First-principles data

At the r²SCAN+rVV10 level, a film of bcc Li (110) on cubic CoGa (110) shows a work of separation of 2.03 J/m², a shortest distance across of 2.42 Å and a contact potential of -1.71 eV.
According to r²SCAN+rVV10, a film of cubic ZnS (110) on monoclinic HfSe<sub>3</sub> (001), coincidence cell 2 has a work of separation of 0.229 J/m², a shortest distance across of 3.42 Å and an interface dipole of 0.121 eV.
According to r²SCAN+rVV10, a film of ferroelectric orthorhombic HfO<sub>2</sub> (100) on tetragonal ZrO<sub>2</sub> (001) has a work of separation of 3.52 J/m², a shortest distance across of 2.13 Å and an interface dipole of 0.161 eV.
At the r²SCAN+rVV10 level, P21/c Ca3WO6(010) on Fddd Sc2Se3(001) shows a work of separation of 1.52 J/m², a shortest distance across of 1.93 Å and an interface dipole of -0.189 eV.
According to r²SCAN+rVV10, a film of fcc Ag (100) on cubic BaS (100) (remark: this method failed a lab check: work of separation) has a work of separation of 0.696 J/m².
At the r²SCAN+rVV10 level, a film of fcc Pt (111) on cubic CaS (100), coincidence cell 2 (remark: this method failed a lab check: work of separation) shows a work of separation of 1.49 J/m².
At the r²SCAN+rVV10 level, a film of zinc-blende ZnTe (110) on antifluorite Na<sub>2</sub>Te (111), coincidence cell 2 shows a work of separation of 0.244 J/m², a shortest distance across of 2.72 Å and an interface dipole of 1.10 eV.
According to r²SCAN+rVV10, a film of rhombohedral Bi<sub>2</sub>Te<sub>3</sub> (0001) on α-Zn<sub>2</sub>SiO<sub>4</sub> (21-31) has a work of separation of 0.417 J/m², a shortest distance across of 2.68 Å and an interface dipole of -0.980 eV.
According to r²SCAN+rVV10, P63/mmc TaS2(0001) on P63mc GaN(11-20) (remark: this method failed a lab check: work of separation) has a work of separation of 0.422 J/m².
According to r²SCAN+rVV10, a film of tetragonal Si<sub>3</sub>Ge (110) [diamond structure (100)] on hexagonal MoSe<sub>2</sub> (0001) has a work of separation of 0.356 J/m², a shortest distance across of 2.50 Å and an interface dipole of 0.393 eV.
At the r²SCAN+rVV10 level, a film of cubic ZnS (110) on orthorhombic LiC (112), coincidence cell 2 shows a work of separation of 0.589 J/m², a shortest distance across of 1.97 Å and an interface dipole of 1.11 eV.
At the r²SCAN+rVV10 level, a film of cubic TiIr<sub>3</sub> (110) on tetragonal SnO<sub>2</sub> (100), coincidence cell 2 (remark: this method failed a lab check: work of separation) shows a work of separation of 2.66 J/m².